Calculated properties

formula & space group & system & theory & remark & result \\
\hline
the transition state of the gas-phase reaction HfCp2Cl2 + SiH(OSiH3)3 → HfHCpCl2 + Si(OSiH3)3(cyclo[CHCHCHCHCH]) & - & singlet path; second reactant: a molecular model of a hydride; surface modeled: silica & ωB97X-D3(BJ) & - & magnitude of ν_imag 58 cm-1; Hf–Si bond length (additional bond between the reactants) 3.53 Å; Hf–Si Mayer BO (additional inter-reactant bond) 0.13; C–Si bond length (additional bond between the reactants) 2.59 Å; C–Si Mayer BO (additional inter-reactant bond) 0.17; net Hirshfeld charge on the first reactant moiety 0.26 e \\
a single In adatom on Ta(110) & - & - & r2SCAN+rVV10 & this method missed its lab check on barriers & ΔE_hop, easy direction 0.140 eV \\
a-Ga-Zn-O (cation ratio Ga:Zn = 5:1) & - & O atom (bonded to 3 Ga and 1 Zn at 1.87 to 2.18 Å), defect-free, melt-quenched sample 5 & r2SCAN with semicore states & such values missed their lab check; a learned potential made the glass & C_Q(¹⁷O) -2.87 MHz \\
zinc-blende gallium arsenide & - & gallium–silicon complex (GaAs–SiAs), global-minimum configuration found for each charge state & HSE06 hybrid DFT & the spin is unsure & Ω_rel at q = 0 7.7 Å³; lower bound over defect orientations of the formation energy change per unit tensile biaxial strain in the (001) plane, defect charge 0 -75 meV/%; largest (most positive or least negative) strain derivative of the formation energy among defect orientations, (001) biaxial tension, q = 0 1 meV/%; lowest slope of formation energy vs. tensile strain among defect orientations, uniaxial stress along [110], charge 0 -71 meV/%; strain sensitivity of the defect formation energy under [110] uniaxial tensile stress, signed maximum over orientations (q = 0) 23 meV/% \\
bixbyite In2O3 & Ia-3 & Se on O's site, net spin 1 μB at charge +3 and 0 μB at charge +2, in a metastable form at charge +3 & HISS & it has rearranged away from the named sites; one charge is never the lowest (negative U); such values missed their lab check & PL FWHM (0 K, electron capture, initial charge +3) 0.45 eV \\
a-In-Zn-O (cation ratio In:Zn = 1:5) & - & O atom (bonded to 4 Zn; 3.36 Å from the defect) at an O vacancy holding two H (charge 0; as two H on metals; the missing O was bonded to 2 In and 2 Zn; nearest metals Zn at 2.1 Å, Zn at 2.1 Å, In at 2.2 Å, In at 2.8 Å and Zn at 3.2 Å) & r2SCAN meta-GGA & not checked against measurements; a learned potential made the glass; with the core hole its sign may differ & initial-state O 1s core-level binding energy shift relative to the O average in the defect-free film 0.17 eV; initial-state ΔBE(O 1s) vs. the same atom without the defect 0.10 eV \\
a-In-Zn-O (cation ratio In:Zn = 1:3) & - & In atom (bonded to 5 O; 2.62 Å from the defect) at interstitial H (charge +1; as a hydroxyl; nearest metals Zn at 2.4 Å, Zn at 2.4 Å, Zn at 2.6 Å, Zn at 2.6 Å and In at 2.6 Å) & r2SCAN meta-GGA & not checked against measurements; a learned potential made the glass; without the cell's charged background, about 0.2 eV higher per unit of positive charge; with the core hole its sign may differ & initial-state In 1s core-level binding energy shift relative to the In average in the defect-free film 0.45 eV; initial-state ΔBE(In 1s) vs. the same atom without the defect 0.29 eV \\
beta-gallium oxide & C2/m, monoclinic & beryllium atom occupying a gallium lattice site (BeGa), tetrahedral Ga position, defect charge +1, defect conc. 1E20/cm³, carrier–phonon scattering omitted, directional avg. & r2SCAN + T-matrix and Boltzmann transport & this method missed its lab check on dopants that give free carriers & phonon thermal conductivity at 300 K with the defect's mass mismatch but unchanged force constants 17.9 W/m-K \\
exchange reaction IrF₆(g) + In(CH₃)₃(g) → Ir(CH₃)F₅(g) + In(CH₃)₂F(g) & - & - & PW6B95-D3(BJ)//ωB97X-D3(BJ) & not checked against measurements; strong spin-orbit coupling is left out & reaction enthalpy ΔHr (298 K) -122.3 kJ/mol \\
Re at the Σ5 (310)[001] symmetric tilt grain boundary in bcc W & - & substituting on the most compressed W site, one solute atom per 0.79 nm² & r2SCAN meta-GGA & this method missed its lab check & segregation energy from substitutional solution in bulk tungsten (negative when the solute is bound) -0.10 eV \\
wurtzite aluminum nitride & P6₃mc, hexagonal & yttrium–hydrogen complex (Y(Al)–Hᵢ), charge 0, spin 1/2, about Cs symmetry, nucleus: Al with 4 N at 1.88 to 1.89 Å, 3.9 Å from the atom with the most spin, mean of 2 alike & HSE06 hybrid DFT & this charge is never the stable one; the isotropic part lacks core polarization & ²⁷Al isotropic hyperfine coupling constant 29.3 MHz; ²⁷Al anisotropic hyperfine constant b (A∥ = a + 2b) 3.38 MHz \\
zinc-blende silicon carbide & - & aluminum atom occupying a silicon lattice site (AlSi), spin-polarized, total moment 1 μB at charge state 0 and 0 μB at charge state -1 & HISS & such values missed their lab check & vertical photoluminescence energy for electron capture at charge 0 1.85 eV; optical ionization energy (vertical) for hole detrapping from charge 0 0.90 eV \\
wurtzite BeO & P63mc & Ga on Be's site next to a vacancy of Be, in the lowest form on its migration path & r2SCAN meta-GGA & a rival form or path lies close; not checked against measurements & minimum principal component of the elastic dipole tensor, charge state -1, Fermi level at the valence band maximum (positive for expansion) 3.9 eV; middle of the three eigenvalues of the elastic dipole P, charge state q = -1, Fermi level pinned at the VBM, P > 0 for expansion 19.9 eV; maximum eigenvalue of the elastic dipole tensor Pij for q = -1 and EF = E_VBM (positive = expansive) 20.4 eV \\
monoclinic (P21/c) HfO2 with La on 9.38% of the cation sites and V on 9.38% of the cation sites & - & stress-free, one quasi-random Hf26La3V3O64 cell & r2SCAN meta-GGA & not checked against measurements & ⟨ε∞⟩ 4.85 \\
m-zirconia & - & carbon–hafnium complex (CO–HfZr), charge +3, spin 1/2, on the O site with 3 Zr at a mean 2.09 Å, about C1 symmetry, nucleus: O with 4 Zr at 2.10 to 2.32 Å, 4.22 Å from the atom with the most spin & r2SCAN on HSE06 geometries & in a test radical the isotropic part was over 25% off the all-electron value & ¹⁷O isotropic hyperfine coupling constant -7.93 MHz; ¹⁷O anisotropic HFCC A_aniso (A∥ = A_iso + 2A_aniso) -2.36 MHz \\
perovskite (BaTiO₃)_8 containing 6 Ba-site Y and 6 Ti-site Al & - & single quasirandom configuration, fully relaxed at zero pressure & HSE06 on r2SCAN+rVV10 geometries & not checked against measurements & E_form from 0.25 perovskite-type BaTiO₃ and 0.75 perovskite-type YAlO₃ 334.0 meV per formula unit \\